Simulation summary

Task: estimate the r²SCAN result for NaCl-type AlN with 4.17% Li and 4.17% V substitution on the cation sublattice (zero pressure, one Al44Li2V2N48 SQS) (remark: the same calculation in r2SCAN+rVV10 missed its lab check).
Answer: energy above the wurtzite phase 287.1 meV per formula unit

Q: What does r2SCAN+rVV10 give for Be-doped rocksalt AlN with 12.5% cation substitution and charge-compensating vacancies on 4.17% of the nitrogen sites (zero pressure, one Al42Be6N46 SQS) (remark: this method missed its lab check)?
A: The energy above the wurtzite phase is 325.6 meV per formula unit.

Q: What does DFT-LDA give for rock salt AlN with Sc on 12.5% of the cation sites (stress-free, one quasi-random Al42Sc6N48 cell) (remark: the same calculation in r2SCAN+rVV10 missed its lab check)?
A: The energy above the wurtzite phase is 120.9 meV per formula unit.

Q: What does r2SCAN+rVV10 give for Mg+Ti co-substituted AlN in the zinc blende structure (cation site fractions: Mg 4.17%, Ti 4.17%) (zero pressure, one Al44Mg2Ti2N48 SQS) (remark: not checked against measurements)?
A: The energy above the wurtzite phase is 62.0 meV per formula unit.

Q: What does r²SCAN give for rs-Al0.67Sc0.33N doped with 6.25% O (anion-site basis) and containing 2.08% compensating cation vacancies (cation-site basis) (zero pressure, one Al31Sc16N45O3 SQS) (remark: the same calculation in r2SCAN+rVV10 missed its lab check)?
A: The energy above the wurtzite phase is 136.3 meV per formula unit.

Task: estimate the r²SCAN result for AlN in the flat-layer P6_3/mmc-type hexagonal structure (planarity imposed), with Zn on 4.17% and Hf on 4.17% of cation sites (zero pressure, one Al44Zn2Hf2N48 SQS) (remark: not checked against measurements).
Answer: energy above the wurtzite phase 213.7 meV per formula unit

Q: What does r2SCAN+rVV10 give for held-flat layered hexagonal Ga0.75Sc0.25N with 12.5% O substituting on the anion sublattice and 4.17% charge-compensating vacancies on the cation sublattice (zero pressure, one Ga34Sc12N42O6 SQS) (remark: not checked against measurements)?
A: The energy above the wurtzite phase is 235.8 meV per formula unit.

Q: What does HSE06 on r2SCAN+rVV10 geometries give for Er-doped rocksalt AlN with 50% of the cation sites substituted (zero pressure, one Al24Er24N48 SQS) (remark: the same calculation in r2SCAN+rVV10 missed its lab check)?
A: The energy above the wurtzite phase is 225.6 meV per formula unit.

Task: estimate the HSE06 on r2SCAN+rVV10 geometries result for Y-doped rocksalt Al0.75Sc0.25N with 8.33% of the cation sites substituted (zero pressure, one Al32Sc12Y4N48 SQS) (remark: the same calculation in r2SCAN+rVV10 missed its lab check).
Answer: energy above the wurtzite phase 190.3 meV per formula unit

Q: What does GGA-PBEsol give for layered hexagonal (held flat) ZnO with Cd on 41.7% of the cation sites (stress-free, one quasi-random Zn28Cd20O48 cell) (remark: not checked against measurements)?
A: The energy above the wurtzite phase is 88.6 meV per formula unit.

Task: estimate the GGA-PBEsol result for nonpolar layered hexagonal AlN with its layers held flat and magnesium substituting for 4.17% of the cations and oxygen for 4.17% of the anions (zero pressure, one Al46Mg2N46O2 SQS) (remark: not checked against measurements).
Answer: energy above the wurtzite phase 163.2 meV per formula unit

Q: What does GGA-PBEsol give for zinc blende Al0.75Sc0.25N with Lu on 8.33% of the cation sites (stress-free, one quasi-random Al32Sc12Lu4N48 cell) (remark: not checked against measurements)?
A: The energy above the wurtzite phase is 111.2 meV per formula unit.